Task: estimate the LAK result for a (11-20)-oriented surface of Mg2AsCl in R3m (film thickness 10.9 Å).
Answer: electron affinity 3.3 eV

Q: What does GGA-PBE give for the (0001) surface of alpha-quartz GeO2 in P3121 (9.4 Å film)?
A: The electron affinity is 4.9 eV.

Experimentally, InP (zinc blende, F-43m) has an electron affinity of 4.38 eV (300 K).
Q: What does HSE give for a (10-10)-oriented surface of WZ indium(III) phosphide (film thickness 3.6 Å)?
A: The electron affinity is 3.2 eV.

Q: What does RPBE give for the (0001) surface of ScInO3 in R-3 (18.9 Å film)?
A: The electron affinity is 2.6 eV.